Calculated properties

Q: What does DFT (r2SCAN) give for P substituting for As in Hf2Ni9As (space group P4/mmm) (1 in 4)?
A: The substitution energy E_sub is -0.34 eV.

Q: What does DFT (PBEsol) give for Nb-site vanadium (16-fold site) in intermetallic Be₃Nb (space group R-3m) (1 out of 12)?
A: The substitution energy E_sub is 0.09 eV.

Q: What does DFT (PBEsol) give for Y substituting for W in D019 WCo3 (space group P63/mmc) (1 in 6)?
A: The substitution energy E_sub is 1.27 eV.

Q: What does DFT (PBEsol) give for Co-site Cu (CuCo) in inverse Heusler Mn₂CoGe (1 out of 8) (remark: doubtful)?
A: The substitution energy E_sub is 1.11 eV.

Task: estimate the DFT (PBEsol) result for N-site As (AsN) (next to 3 In and 1 Sc) in scandium indium aluminum nitride Sc₂In₃AlN₆ (space group P31m) (1 out of 18).
Answer: substitution energy E_sub 2.07 eV

Task: estimate the hybrid DFT (HSE06) result for In-site Mg (MgIn) (site 5 of 5) in In₅Al₂N₃As₄ (space group R3m) (1 out of 15).
Answer: substitution energy E_sub -0.70 eV

Task: estimate the DFT (PBEsol) result for In substituting for Si in Sc4Ga3Si (space group Pmm2) (1 in 4).
Answer: substitution energy E_sub 1.31 eV

Q: What does r2SCAN+SOC give for Al substituting for In in wurtzite InAs (space group P63mc) (1 in 18) (remark: doubtful: it includes the strain energy of another functional's geometry)?
A: The substitution energy E_sub is -0.39 eV.